BiSbSeTe2 (space group C2/m), C2/m order with 56% unlike pairs / PET-OMat-S+D3(BJ) (machine-learned potential) / formation energy -0.25 eV per atom
MgNi2O3 (space group P-3m1) / WC (remark: doubtful: it includes the strain energy of another functional's geometry) / formation energy -1.27 eV per atom
AlBAs2 (space group Amm2) / PBE+D3(BJ) / formation energy 0.46 eV per atom
NaHgP (space group P63mc) / PBEsol / formation energy -0.20 eV per atom
Al5BSb6 (space group P3m1) / MACE-MPA-0 (machine-learned potential) / formation energy 0.01 eV per atom
TaRuO4 (space group Cmmm) / PBE / formation energy -1.91 eV per atom
Ge2Si (space group Pm) / r2SCAN / formation energy 0.02 eV per atom
HfSi7C8 (space group Pm) / PBEsol / formation energy -0.16 eV per atom